With r2SCAN-D4//ωB97X-D3(BJ), we obtain for the gas-phase oxygen transfer PtCl2(CO) + N2O → PtOCl2(CO) + N2 (remark: the same calculation in ωB97M-V missed its lab check on activation energies; strong spin-orbit coupling is left out) a H(TS) − H(separated reactants) at 298 K on the singlet (S = 0) surface of 90.7 kJ/mol.
Calculations on a substrate-free HfO2 film 2 cation layers thick, cut parallel to the (101) plane of the tetragonal P42/nmc crystal (indexed to lattice parameters 3.6, 3.6 and 5.2 Å, clean slab with relaxed in-plane lattice vectors, areas of the bulk-truncated slab) with HSE06 on r2SCAN+rVV10 geometries (remark: not checked against measurements) yield an energy of the parent bulk crystal relative to the bulk monoclinic (P21/c) phase of 154.7 meV per cation.
Calculations on a complex of interstitial F and a vacancy in c-silicon (charge 0, spin 1/2, about Cs symmetry, nucleus: Si with 4 Si at 2.34 to 2.37 Å, 6.06 Å from the atom with the most spin, mean of 2 alike) with PBEsol on HSE06 geometries yield a N↑ − N↓ in the atom's Voronoi cell of 0.018 electrons.
Calculations on Co5 cluster on Ir(111) (lowest-energy structure found, unreacted with the surface) with r2SCAN+rVV10 (remark: this method missed its lab check; the reference is hcp Co, though this method puts fcc lower) yield a per-atom energy with the bulk metal as zero of 0.49 eV.
Calculations on 4H-SiC (P63mc) with a substitutional Ge concentration of 1.3×10²¹/cm³ (2.78% of C lattice sites) (neutral dopant in a periodic supercell, quasi-cubic site with 4 Si neighbors, undoped r2SCAN lattice parameters, 3m site symmetry, without SOC) with LAK on r2SCAN geometries (remark: not checked against measurements; another form is close in energy, and other methods may prefer it) yield an rms electron–impurity matrix element times supercell volume at momentum transfer 0.79 Å⁻¹, 0.40 eV from the band edge of 14 eV Å³.
With ωB97M-V//ωB97X-D3(BJ), we obtain for the gas-phase dissociative ionization e⁻ + TiCl3(NHtBu) → TiCl3 + NHtBu⁺ (rearranged) + 2 e⁻ (remark: not checked against measurements) a thermodynamic threshold energy at 0 K of 8.07 eV.
Calculations on the [TiOCl4]²⁻ anion in water (square pyramidal, singlet) with ωB97M-V/SMD//B3LYP-D4 with no outer waters yield a lowest Wiberg index of any titanium–chlorine bond of 0.59, a WBI_max(Ti–Cl) of 0.60 and a WBI(Ti–O_oxo) of 1.93.
With optB88-vdW//r2SCAN+rVV10, we obtain for the reaction [C2H3O2]* + HfI4 → I* + [C2H3O2]HfI3* at a full inhibitor layer of acetic acid (bound by AcOH → C2H3O2* + ½ H2; 6.7 per nm²) on bare Cu(111) slab (A = 1.48 nm² per cell) (remark: not checked against measurements; a product has no bond to the surface, and might desorb) an energy of the adsorbed products relative to the separated reactants of -1.69 eV.